First-principles data

At the r2SCAN+rVV10 level, RbAgLa2Se4 (space group R3m) shows a computed band-gap energy of 2.07 eV.
At the DFT (r2SCAN) level, Cs2LiLaSb2 (space group P-4m2, No. 115) shows a volume of 41.8 A^3/atom.